Calculated properties

DD-RSH-CAM predicts that a Ba$_{\mathrm{In}}$ center in monoclinic InAl$_7$N$_8$ (Cm, #8) (an ordered alloy) has a minimum Ba–N interatomic distance in charge state +3 of 2.43 Å, a displacement of Ba from the lattice site in charge state +3 of 0.77 Å, a minimum Ba–N interatomic distance in charge state +1 of 2.34 Å, a displacement of Ba from the lattice site in charge state +1 of 0.20 Å, a minimum Ba–N interatomic distance in charge state 0 of 2.33 Å and a displacement of Ba from the lattice site in charge state 0 of 0.22 Å.